| Crystal | Symmetry | Method | Bulk modulus B_0 [GPa] |
|---|---|---|---|
| K3 Rb3 S4 Se2 | P-62m | r²SCAN+rVV10 | 20 |